Formula & Symmetry & Theory & Remark & Energy of mixing ΔE$_{mix}$ (reference states: Cs$_5$AgSe$_3$ and Cs$_5$AgS$_3$, both in space group P31m) [meV atom⁻¹] \\
\hline
Cs5AgSeS2 & Cm & GGA-PBEsol & doubtful: it includes the strain energy of another functional's geometry & -1.000 \\